r2SCAN on HSE06 geometries run on α-Al2O3 (R-3c), La on Al's site next to a vacancy of O, charge +1, spin 1/2, about C1 symmetry, nucleus: Al with 5 O at 1.81 to 1.96 Å, with the most spin (remark: the isotropic part lacks core polarization) finished: isotropic hyperfine parameter a for ²⁷Al = 246 MHz, ²⁷Al dipolar hyperfine coupling b (A_∥ = a_iso + 2b) = 18.4 MHz
HSE06 run on AlN, strontium replacing aluminum, charge 0, spin 1/2, about Cs symmetry, nucleus: Al with 4 N at 1.86 to 1.93 Å, 1.93 Å from the atom with the most spin (remark: the isotropic part lacks core polarization) finished: isotropic hyperfine parameter a for ²⁷Al = -19.5 MHz, ²⁷Al dipolar hyperfine coupling b (A_∥ = a_iso + 2b) = 0.80 MHz